Calculations on monoclinic CuO6Sr2Ta in C2/m, No. 12 with DFT-HSE06 yield a calculated band gap of 1.63 eV.

Calculations on rhombohedral CeNNaO in R-3m, No. 166 with DFT-HSE06 yield a calculated band gap of 2.28 eV.